{"formula": "PaPt3", "sg": "Pm-3m", "xc": "DFT (r2SCAN)", "maximum on-site magnetic moment [μB]": 0.73, "magnetization [T]": 0.16, "Fermi-level spin polarization magnitude [%]": 85, "magnetic energy difference ΔE = E_other − EFM (lowest-energy other order) [meV per magnetic atom]": 11}
{"formula": "FeF4", "sg": "I41/amd", "xc": "DFT (r2SCAN)", "maximum on-site magnetic moment [μB]": 4.01, "magnetization [T]": 0.00, "magnetic energy difference ΔE = E_other − EFM (lowest-energy other order) [meV per magnetic atom]": -117}
{"formula": "TaFeAs2", "sg": "Pnma", "xc": "r2SCAN+rVV10", "maximum on-site magnetic moment [μB]": 2.80, "magnetization [T]": 0.49, "Fermi-level spin polarization magnitude [%]": 35, "magnetic energy difference ΔE = E_other − EFM (lowest-energy other order) [meV per magnetic atom]": 10.7}
{"formula": "YTi7O12", "sg": "C2/c", "xc": "r2SCAN+U", "remark": "the magnetic order is undecided", "maximum on-site magnetic moment [μB]": 0.74, "magnetization [T]": 0.35, "magnetic energy difference ΔE = E_other − EFM (lowest-energy other order) [meV per magnetic atom]": 1}
{"formula": "Ti2NbAl2", "sg": "P21/m", "xc": "DFT (r2SCAN)", "maximum on-site magnetic moment [μB]": 0.80, "magnetization [T]": 0.00, "Fermi-level spin polarization magnitude [%]": 3, "magnetic energy difference ΔE = E_other − EFM (lowest-energy other order) [meV per magnetic atom]": -19}
{"formula": "TiC30Sb3Te6", "sg": "P3", "xc": "DFT (r2SCAN)", "remark": "the magnetic order is undecided", "maximum on-site magnetic moment [μB]": 0.96, "magnetization [T]": 0.02, "Fermi-level spin polarization magnitude [%]": 39, "magnetic energy difference ΔE = E_other − EFM (lowest-energy other order) [meV per magnetic atom]": 2}
{"formula": "VCuSi", "sg": "Pmma", "xc": "DFT (r2SCAN)", "maximum on-site magnetic moment [μB]": 0.94, "magnetization [T]": 0.00, "Fermi-level spin polarization magnitude [%]": 0.00, "magnetic energy difference ΔE = E_other − EFM (lowest-energy other order) [meV per magnetic atom]": -16}
{"formula": "Ni2Pd11InTe4", "sg": "P4/mmm", "xc": "DFT-PBEsol", "maximum on-site magnetic moment [μB]": 0.58, "magnetization [T]": 0.00, "Fermi-level spin polarization magnitude [%]": 0.00, "magnetic energy difference ΔE = E_other − EFM (lowest-energy other order) [meV per magnetic atom]": -8}